Calculated properties

We ran r²SCAN+rVV10 on the reaction [C6H17N2Si]* + HfCp2Me2 → Me* + [C6H17N2Si]Hf(C5H5)2Me* (HfCp2Me2 = bis(cyclopentadienyl)dimethylhafnium) at a full inhibitor layer of bis(dimethylamino)dimethylsilane (bound by SiMe2(NMe2)2 → SiC6H17N2* + ½ H2; 1.9 per nm²), less one molecule per cell, on bare Ru(0001) (1.57 nm² cell) (remark: not checked against measurements; from a constrained structure, not a true saddle) and found that its transition-state energy (relative to the separated reactants) is 0.51 eV and its activation barrier (from the adsorbed state) is 2.03 eV.

When the reaction Ru(tmm)(CO)3 → Ru(tmm)(CO)2* + CO (Ru(tmm)(CO)3 = tricarbonyl(trimethylenemethane)ruthenium) on aminated m-HfO$_2$(001) (3.8 μ-NH$_2$ and 3.8 μ-OH per nm²) (1.06 nm² cell) is calculated with optB88-vdW//r²SCAN+rVV10 (remark: r2SCAN+rVV10 missed its lab check on barriers; a lower path may exist; a lower, reacted state exists; the slab has a lower form), the activation barrier (from the adsorbed state) is 1.58 eV.

When the reaction O-H* + Ir(MeCp)(chd) → O-Ir(chd)* + MeCpH (Ir(MeCp)(chd) = (1,3-cyclohexadiene)(methylcyclopentadienyl)iridium) at a full inhibitor layer of (dimethylamino)trimethylsilane (bound by SiMe3(NMe2) + H* → SiC3H9* + C2H7N; 0.7 per nm²) on methylated a-SiO$_2$ representing SiOCH, with surface densities of 2.8 nm⁻² for Si-CH$_3$ and 1.4 nm⁻² for OH (1.45 nm² cell) is calculated with HSE06-D3(BJ)//r²SCAN+rVV10 (remark: not checked against measurements; one patch of a glass that a learned potential made; the slab may have a lower form), the transition-state energy (relative to the separated reactants) is 1.26 eV, the activation barrier (from the adsorbed state) is 2.04 eV, the shift of the transition-state energy by the inhibitor (inhibited less uninhibited surface, each at its best site) is 0.44 eV, the reaction energy (from the separated reactants to the adsorbed products) is 0.58 eV and the reaction energy (from the separated reactants to the separated products) is 1.78 eV.

When the reaction Ru(chd)(CO)3 → Ru(chd)(CO)2* + CO* (Ru(chd)(CO)3 = tricarbonyl(1,3-cyclohexadiene)ruthenium) at a full inhibitor layer of 3-hexyne (bound by hexyne → C6H9* + ½ H2; 2.8 per nm²) on bare TiN(100) (1.78 nm² cell) is calculated with r²SCAN+rVV10 (remark: not checked against measurements), the reaction energy (from the separated reactants to the adsorbed products) is 0.56 eV.

When the reaction MoO2Br2 → MoO2Br* + Br* on W (110), bare (1.13 nm² cell, gas at 10 Pa) is calculated with transition-state theory on r²SCAN+rVV10 (remark: this method missed its lab check on sticking probabilities; a higher saddle may lie on the way; a lower, reacted state exists; the saddle may be that of another motion), the Arrhenius activation energy of the reaction from the adsorbed state (250 °C) is 0.07 eV, the log10 of the prefactor of the reaction from the adsorbed state in s⁻¹ (250 °C) is 12.2, the log10 of the rate constant of the reaction from the adsorbed state in s⁻¹ (250 °C) is 11.5, the log10 of the reverse rate constant in s⁻¹ (250 °C) is 10.7 and the log10 of the forward rate per site in s⁻¹, ignoring the reverse reaction (250 °C) is 4.1.

We ran rev-vdW-DF2//r²SCAN+rVV10 on the reaction [C2H3O2]* + HfCp2Me2 → Me* + [C2H3O2]Hf(C5H5)2Me* (HfCp2Me2 = bis(cyclopentadienyl)dimethylhafnium) at a full inhibitor layer of acetic acid (bound by AcOH → C2H3O2* + ½ H2; 6.7 per nm²), less one molecule per cell, on Cu (111), bare (1.48 nm² cell) (remark: not checked against measurements; from a constrained structure, not a true saddle) and found that its transition-state energy (relative to the separated reactants) is 0.32 eV and its activation barrier (from the adsorbed state) is 0.79 eV.